{"compound": "free-standing β-Ga2O3 (100) slab (C2/m phase) with 6 cation layers", "system": "indexed on a 12.2 × 3.0 × 5.8 Å cell, 2×1 cell, bare, doped with 2 Mg for Ga and 1 O vacancy per 35 Å² cell, dopants in the second cation layer", "method": "r²SCAN+rVV10", "remark": "not checked against measurements", "mean effective coordination number of Mg": 4.4, "mean bond length of Mg [Å]": 1.990, "mean Bader charge of Mg [e]": 1.67, "shortest distance from Mg to Mg [Å]": 2.93, "shortest distance from Mg to O vacancy [Å]": 2.07, "mean change in the bond vectors far from the dopants [Å]": 0.01}